{"formula": "Ni(dmap) adsorbed on Al/Ni-terminated NiAl(110) precovered with 5.3 Al(CH3) per nm²", "case": "0.94 nm² cell, dmap: 1-dimethylamino-2-propoxide", "xc": "rev-vdW-DF2", "closest Ni(ads)–Al(surf) contact [Å]": 2.42, "shortest bond between an Ni atom of the adsorbate and an Ni atom of the surface [Å]": 2.45, "closest O(ads)–Al(surf) contact [Å]": 1.85, "C–C bond length in the adsorbate [Å]": 1.52, "Ni–O bond distance in the adsorbate [Å]": 2.10, "C–O bond distance in the adsorbate [Å]": 1.42}
{"formula": "Ni(CH3C(CH2)CH3)Cl adsorbed on Al-terminated Ni2Al3(10-11)", "xc": "rev-vdW-DF2", "remark": "some starts fell apart, so it may be short-lived", "closest Ni(ads)–Al(surf) contact [Å]": 2.35, "closest C(ads)–Al(surf) contact [Å]": 2.51, "closest Cl(ads)–Al(surf) contact [Å]": 2.30, "r_max(Ni–C), adsorbate-internal bonds [Å]": 2.07, "longest C-C bond length in the adsorbate [Å]": 1.51, "Ni–Cl bond distance in the adsorbate [Å]": 2.32}